Crystal  Space group  Method  Remark  Magnetic moment [μB/atom]
K3AsO3S  R3c  DFT (r2SCAN)  -  0.00
KNiPS4  P42/mnm  r2SCAN+rVV10  -  0.00
PbTa2O6  Amm2  DFT (r2SCAN)  -  0.00
HoAuSi  P63mc  DFT (PBE)  4f moments left out  0.00
CsNaS  P63/mmc  DFT (r2SCAN)  -  0.00
Pd2IrTe4  R-3m  r2SCAN+rVV10  -  0.00
ThZr2S4  P2/m  DFT (r2SCAN)  -  0.00
Fe3Co4NiGa2  R-3m  DFT (PBEsol)  -  1.38
K2Na2SiO4  P-1  DFT (r2SCAN)  -  0.00
AcPt2Tl  P63/mmc  DFT (r2SCAN)  -  0.00
NiPt6Cu  Fm-3m  DFT (r2SCAN)  -  0.18
LiBaBr3  I4/mcm  r2SCAN+rVV10  -  0.00